Crystal, Symmetry, Case, Theory, (+1/0) donor level above the valence band [eV], Donor ionization energy (+1/0) [eV]
C16H12N2O8, P-1, "Cl on O's site, site 2i at 0.31 0.17 0.72", HSE06, 0.94, 2.30